LAK on r2SCAN geometries run on amorphous indium gallium zinc oxide with an atomic ratio of In:Ga:Zn = 2:2:1, O atom (bonded to 1 In, 1 Ga and 2 Zn; 3.87 Å from the defect) at interstitial H (charge +1; as a hydroxyl; nearest metals Ga at 2.5 Å, Ga at 2.5 Å, In at 2.6 Å, Ga at 2.7 Å and In at 3.1 Å) (remark: such values missed their lab check; a learned potential made the glass) finished: NQCC C_Q for ¹⁷O = 1.75 MHz
HSE06 on r2SCAN geometries run on amorphous In-Zn oxide (In:Zn = 5:1), O atom (bonded to 4 In; 2.79 Å from the defect) at interstitial H (charge +1; as a hydroxyl; nearest metals In at 2.6 Å, In at 2.7 Å, In at 2.7 Å, In at 2.8 Å and In at 3.0 Å) (remark: such values missed their lab check; a learned potential made the glass) finished: NQCC C_Q for ¹⁷O = -1.39 MHz
HSE06 on r2SCAN geometries run on non-crystalline InGaZnO4, O atom (bonded to 1 In and 3 Zn; 3.22 Å from the defect) at interstitial H (charge +1; as a hydroxyl; nearest metals Ga at 2.5 Å, Zn at 2.5 Å, Zn at 2.7 Å, Ga at 2.7 Å and Ga at 2.8 Å) (remark: such values missed their lab check; a learned potential made the glass; includes a lasting rearrangement of the glass) finished: NQCC C_Q for ¹⁷O = -2.82 MHz
HSE06 on r2SCAN geometries run on amorphous indium gallium zinc oxide with an atomic ratio of In:Ga:Zn = 1:3:2, O atom (bonded to 1 In, 1 Ga and 1 Zn; 3.02 Å from the defect) at an O vacancy (charge 0; the missing O was bonded to 1 In, 1 Ga and 2 Zn; nearest metals Ga at 1.4 Å, Zn at 1.4 Å, In at 2.5 Å, Zn at 2.7 Å and Zn at 3.4 Å) (remark: such values missed their lab check; a learned potential made the glass) finished: NQCC C_Q for ¹⁷O = 5.13 MHz
LAK on r2SCAN geometries run on amorphous In-Ga-Zn oxide (In:Ga:Zn = 3:1:2), O atom (bonded to 3 In and 1 Ga; 3.15 Å from the defect) at interstitial H (charge -1; as a hydroxyl; nearest metals Ga at 2.3 Å, In at 2.7 Å, In at 2.7 Å, Zn at 3.1 Å and In at 3.2 Å) (remark: such values missed their lab check; a learned potential made the glass; metals trap two of the electrons, and in HSE06 such forms are almost never as stable as charge +1; includes a lasting rearrangement of the glass) finished: NQCC C_Q for ¹⁷O = 3.38 MHz
HSE06 on r2SCAN geometries run on amorphous indium gallium zinc oxide with an atomic ratio of In:Ga:Zn = 5:1:3, O atom (bonded to 2 In and 1 Zn; to 2 In and 2 Zn without the defect; 2.80 Å from the defect) at an O vacancy holding one H (charge +1; as H on metal; the missing O was bonded to 3 In and 1 Zn; nearest metals Zn at 1.8 Å, In at 2.2 Å, In at 2.3 Å, In at 2.5 Å and In at 3.6 Å) (remark: such values missed their lab check; a learned potential made the glass) finished: NQCC C_Q for ¹⁷O = 5.24 MHz
r²SCAN run on amorphous indium gallium zinc oxide with an atomic ratio of In:Ga:Zn = 2:1:2, O atom (bonded to 2 Ga and 1 Zn; 3.11 Å from the defect) at an O vacancy (charge 0; the missing O was bonded to 1 In, 1 Ga and 1 Zn; nearest metals Zn at 1.7 Å, In at 1.8 Å, Ga at 2.4 Å, Zn at 2.9 Å and In at 3.2 Å) (remark: such values missed their lab check; a learned potential made the glass) finished: NQCC C_Q for ¹⁷O = -4.97 MHz, electric field gradient asymmetry parameter = 0.75
HSE06 on r2SCAN geometries run on amorphous In-Ga-Zn oxide (In:Ga:Zn = 4:2:3), O atom (bonded to 2 In and 2 Zn at 1.90 to 2.48 Å), defect-free, quenched sample 6 (remark: such values missed their lab check; a learned potential made the glass) finished: NQCC C_Q for ¹⁷O = 2.39 MHz
HSE06 on r2SCAN geometries run on In-Zn-O in the amorphous phase (In:Zn at. ratio 1:3), O atom (bonded to 4 Zn; 3.70 Å from the defect) at an O vacancy (charge +2; the missing O was bonded to 1 In and 3 Zn; nearest metals Zn at 1.7 Å, In at 2.0 Å, Zn at 2.6 Å, Zn at 3.1 Å and Zn at 3.2 Å) (remark: such values missed their lab check; a learned potential made the glass) finished: NQCC C_Q for ¹⁷O = 2.99 MHz
r²SCAN run on amorphous indium gallium zinc oxide with an atomic ratio of In:Ga:Zn = 3:2:1, O atom (bonded to 1 In, 2 Ga and 1 Zn; 2.90 Å from the defect) at an O vacancy (charge +2; the missing O was bonded to 2 In, 1 Ga and 1 Zn; nearest metals Zn at 2.5 Å, In at 2.8 Å, Ga at 2.8 Å, In at 3.3 Å and In at 3.5 Å) (remark: such values missed their lab check; a learned potential made the glass; includes a lasting rearrangement of the glass) finished: NQCC C_Q for ¹⁷O = 0.96 MHz, electric field gradient asymmetry parameter = 0.68
r²SCAN run on amorphous indium gallium zinc oxide with an atomic ratio of In:Ga:Zn = 1:1:2, O atom (bonded to 2 In and 2 Zn at 1.97 to 2.12 Å), defect-free, melt-quenched sample 6 (remark: such values missed their lab check; a learned potential made the glass) finished: NQCC C_Q for ¹⁷O = 1.54 MHz, electric field gradient asymmetry parameter = 0.84
HSE06 on r2SCAN geometries run on Ga-Zn-O in the amorphous phase (Ga:Zn at. ratio 1:5), O atom (bonded to 4 Zn; 3.08 Å from the defect) at an O vacancy holding one H (charge +1; as H on metal; the missing O was bonded to 4 Zn; nearest metals Zn at 1.8 Å, Zn at 1.9 Å, Zn at 1.9 Å, Zn at 2.7 Å and Ga at 3.8 Å) (remark: such values missed their lab check; a learned potential made the glass; the sign means little, as η is near 1) finished: NQCC C_Q for ¹⁷O = 1.87 MHz
HSE06 on r2SCAN geometries run on Ga-Zn-O in the amorphous phase (Ga:Zn at. ratio 1:2), O atom (bonded to 1 Ga and 2 Zn; 3.14 Å from the defect) at interstitial H (charge +1; as a hydroxyl; nearest metals Ga at 2.4 Å, Zn at 2.5 Å, Zn at 2.5 Å, Zn at 2.6 Å and Zn at 2.8 Å) (remark: such values missed their lab check; a learned potential made the glass; includes a lasting rearrangement of the glass) finished: NQCC C_Q for ¹⁷O = 4.86 MHz
HSE06 on r2SCAN geometries run on amorphous In-Ga oxide (In:Ga = 3:1), O atom (bonded to 3 In and 1 Ga; 2.75 Å from the defect) at an O vacancy holding one H (charge -1; as H on metal; the missing O was bonded to 3 In and 1 Ga; nearest metals Ga at 1.3 Å, In at 1.7 Å, In at 2.6 Å, In at 2.6 Å and In at 3.7 Å) (remark: such values missed their lab check; a learned potential made the glass; metals trap two of the electrons, and in HSE06 such forms are almost never as stable as charge +1) finished: NQCC C_Q for ¹⁷O = 3.51 MHz
r²SCAN run on amorphous indium gallium zinc oxide with an atomic ratio of In:Ga:Zn = 1:1:4, O atom (bonded to 1 In and 3 Zn; 3.41 Å from the defect) at an O vacancy (charge 0; the missing O was bonded to 4 Zn; nearest metals Zn at 1.7 Å, Zn at 1.9 Å, Zn at 1.9 Å, Zn at 3.0 Å and In at 3.4 Å) (remark: such values missed their lab check; a learned potential made the glass; the sign means little, as η is near 1) finished: NQCC C_Q for ¹⁷O = -2.93 MHz, electric field gradient asymmetry parameter = 0.99
r2SCAN with semicore states run on amorphous In-Ga-Zn oxide (In:Ga:Zn = 2:1:1), O atom (bonded to 3 In and 1 Ga at 1.97 to 2.34 Å), defect-free, quenched sample 2 (remark: such values missed their lab check; a learned potential made the glass) finished: NQCC C_Q for ¹⁷O = -3.70 MHz